First-principles data

- Rb<sub>3</sub>Cl<sub>2</sub>I (space group P-6m2), same cell size and shape as K<sub>3</sub>Cl<sub>2</sub>I: HSE06@PBE computed band gap 4.77 eV